{"formula": "MnFeCoNi", "sg": "Pmmm", "case": "at 3 GPa", "xc": "LAK", "total magnetic moment per atom [Bohr magnetons per atom]": 0.24, "measured": "MnFeCoNi (fcc, Fm-3m) at ambient pressure: saturation moment per atom 0.19 μB (as-cast, not at 0 K)"}
{"formula": "Co1 F6 W1", "sg": "R-3", "xc": "r2SCAN", "total magnetic moment per atom [Bohr magnetons per atom]": 0.12}